Computed values

In₇P₄As₃ [Cm] by DFT (PBEsol) -> formation energy per atom -0.20 eV atom⁻¹
Ga₅InTe₄S₂ [Cm] by GAM (remark: doubtful: it includes the strain energy of another functional's geometry) -> formation energy per atom -0.31 eV atom⁻¹
Nb₂SnZr₇C₄N₆ [Cm], middle pair by DFT (PBEsol) -> cell parameter a 11.23 Å, b lattice parameter 6.482 Å, unit cell dimension c 13.69 Å, minimum distance between the two tin atoms 4.573 Å
PtSe2, Cl substituting for Se in a sheet, 12.5% Cl by HSE06 hybrid DFT (remark: doubtful) -> vacuum work function 4.93 eV
CaIrO3-type CoNaF₃ (110), thickness t = 11.4 Å by r2SCAN meta-GGA -> EA 3.60 eV
InKCl₃ [R3̄], Ga_In defect (site 2 of 2), 1/8 substitution by DFT (PBEsol) -> computed widest gap in the density of states around EF 1.839 eV, computed gap between the highest occupied and lowest unoccupied levels 1.839 eV
VP₂O₇ [C2/c] by r2SCAN meta-GGA -> highest spin moment of any atom 0.790 μ_B
BaGa3Al4 [P4/mmm], Ge substituting for Ga (8-fold site), 1 in 24 by SevenNet-0 (machine-learned potential) -> substitution energy E_sub 0.25 eV